Simulation summary

According to rev-vdW-DF2, CHOH on Cl-precovered Mo(321) (7.2 Cl/nm²) (1.11 nm² cell) has a net Bader charge on the adsorbate of -0.67 e, a work function change on adsorption of -0.12 eV and a highest harmonic wavenumber of the adsorbate of 3507 cm-1.
At the rev-vdW-DF2 level, CH3CHI adsorbed on Rh(111) precovered with 5.0 I per nm² (1.01 nm² cell) shows a net Bader charge on the adsorbate of -0.06 e, a work function change on adsorption of -0.07 eV and a highest harmonic wavenumber of the adsorbate of 3015 cm-1.
According to r2SCAN+rVV10, Et3Al on bare Pd(111) (coverage 0.95 per nm², intact) (remark: partly dissociated, with a bond stretched by over 18%; at best metastable, as a reacted form is lower in r2SCAN+rVV10) has a net Bader charge on the adsorbate of 1.03 e and a work function change on adsorption of -1.02 eV.
At the r2SCAN+rVV10 level, atomic N on clean non-crystalline Al2O3 (coverage 0.90 per nm²) (remark: one small patch, and a learned potential made the glass) shows a net Bader charge on the adsorbate of -0.57 e, a vacuum level shift on adsorption of 0.36 eV and a magnitude of the adsorbate's Hirshfeld spin moment of 0.79 μB.
According to rev-vdW-DF2, cyclo[CCHCHCHCH] adsorbed on Mo/N-terminated β-Mo2N(001) has a net Bader charge on the adsorbate of -0.97 e, a work function change on adsorption (one adsorbate per 1.08 nm²) of -0.17 eV and a highest harmonic wavenumber of the adsorbate of 3114 cm-1.
According to rev-vdW-DF2, EtCp adsorbed on Al-terminated NiAl(100) has a net Bader charge on the adsorbate of -2.08 e, a work function change on adsorption (one adsorbate per 1.0 nm²) of -0.53 eV and a highest harmonic wavenumber of the adsorbate of 3060 cm-1.
At the rev-vdW-DF2 level, CH2 adsorbed on Al-terminated γ-TiAl(110) precovered with 10.2 CH3 per nm² (1.37 nm² cell) (remark: the surface itself rearranges; the layer rearranges into a lower form than its reference; the layer has a lower arrangement that the search missed; may include a further rebuilding of the surface) shows a net Bader charge on the adsorbate of -1.50 e, a work function change on adsorption of -0.03 eV and a highest harmonic wavenumber of the adsorbate of 2984 cm-1.
At the r2SCAN+rVV10 level, the SiH2I2 adsorption complex on clean Ni(111) (coverage 1.20 per nm², intact) (remark: at best metastable, as a reacted form is lower in r2SCAN+rVV10) shows a net Bader charge on the adsorbate of 0.05 e, a work function change on adsorption of -1.27 eV and a magnitude of the adsorbate's Hirshfeld spin moment of 0.03 μB.
According to r2SCAN+rVV10, NO adsorbed on fluorinated β-Ga2O3(010), with 2.9 terminal F and 8.7 bridging F per nm² (coverage 0.73 per nm², intact) (remark: the surface is metastable, as it has a lower form) has a net Bader charge on the adsorbate of 0.10 e, a vacuum level shift on adsorption of -0.38 eV and a magnitude of the adsorbate's Hirshfeld spin moment of 0.86 μB.
According to rev-vdW-DF2, SiH3Cl* on Si-terminated NiSi2(111) precovered by PF3* at 1.7 nm⁻² (1.15 nm² cell) has a net Bader charge on the adsorbate of -0.02 e, a work function change on adsorption of -0.05 eV and a highest harmonic wavenumber of the adsorbate of 2191 cm-1.
According to rev-vdW-DF2, HCO on Al-terminated D0₂₃-ZrAl3(110) has a net Bader charge on the adsorbate of -1.69 e, a work function change on adsorption (one adsorbate per 1.47 nm²) of 0.00 eV and a highest harmonic wavenumber of the adsorbate of 2964 cm-1.
According to rev-vdW-DF2, SiH3N(CH3)2 adsorbed on Si-terminated C54-TiSi2(111) precovered with 3.9 (Cp) per nm² (1.82 nm² cell) (remark: it may split as it lands; the layer has a lower arrangement that the search missed) has a net Bader charge on the adsorbate of 0.00 e, a work function change on adsorption of 0.05 eV and a highest harmonic wavenumber of the adsorbate of 3005 cm-1.
According to rev-vdW-DF2, SiH3 on Ni/Si-terminated NiSi(111) + 1.9 Me-amd/nm² precoverage (1.54 nm² cell, Me-amd: N,N'-dimethylacetamidinate) (remark: the layer rearranges into a higher form than its reference, and a lower one may exist; the search may have missed a lower arrangement of the layer) has a net Bader charge on the adsorbate of -0.15 e, a work function change on adsorption of -0.34 eV and a highest harmonic wavenumber of the adsorbate of 2102 cm-1.
According to rev-vdW-DF2, CH3OH adsorbed on Ru(10-15) precovered with 1.8 (EtCp) per nm² (1.69 nm² cell) has a net Bader charge on the adsorbate of -0.03 e, a work function change on adsorption of -0.16 eV and a highest harmonic wavenumber of the adsorbate of 3175 cm-1.
According to r2SCAN+rVV10, NF3 on hydroxylated wz-ZnO(0001) with 5.6 nm⁻² bridging OH (coverage 0.92 per nm², intact) (remark: the slab has an unscreened polarization field; at best metastable, as a reacted form is lower in r2SCAN+rVV10) has a net Bader charge on the adsorbate of -0.04 e and a vacuum level shift on adsorption of 0.07 eV.
According to rev-vdW-DF2, CH3* on Al-terminated Al3Ta(110) precovered by C2H5* at 2.9 nm⁻² (1.4 nm² cell) has a net Bader charge on the adsorbate of -0.71 e, a work function change on adsorption of 0.09 eV and a highest harmonic wavenumber of the adsorbate of 3002 cm-1.